First-principles data

AuLi₃I₄ [Amm2, no. 38] was studied in rev-vdW-DF2, where its effective mass of electrons equals 0.24 m_0.

Within LAK, Rb2Al2As2O [C2/m] is found to have a volume of 24.6 Å³/atom.

Within r²SCAN, CrLaH₆ [R-3m, no. 166] is found to have a maximum spin magnetic moment on a single atom of 2.168 Bohr magnetons.

Within LDA, Li₇Pt [Fm-3m, no. 225] ((001) biaxial strain, ε∥ = +3%, ε⊥ = 0) is found to have a calculated VBM–CBM gap of 0.00 eV.